Computed values

PBEsol predicts that ordered NbW0.2Mo0.8 (P4/mmm) has a formation energy of -0.1 eV/atom.
r2SCAN predicts that Ag2In3 (C2/m) has a formation energy of 0.0 eV/atom.
HSE06 gives MgAc2O4 (I4/mmm) a formation energy of -3.2 eV/atom.
MACE-MPA-0 (machine-learned potential) predicts that Ni6Co4CuAl (Imm2) has a formation energy of -0.1 eV/atom.
optPBE-vdW gives Ga3Al2P3Sb2 (Imm2) (remark: doubtful: it includes the strain energy of another functional's geometry) a formation energy of -0.4 eV/atom.
PET-MAD-S 1.6 (machine-learned potential) predicts that BaMgZnGa2 (I-4m2) has a formation energy of -0.4 eV/atom.
r²SCAN-L gives Hf6InN (R-3) (remark: doubtful: it includes the strain energy of another functional's geometry) a formation energy of -0.5 eV/atom.
r2SCAN gives YTeO (Cmce) a formation energy of -2.5 eV/atom.